First-principles data

[DFT-PBE] NbWS4, sheet, +2% uniaxial strain in its plane, at right angles to a shortest lattice vector: density of states within about 0.2 eV of the Fermi level = 0.445 states/eV per atom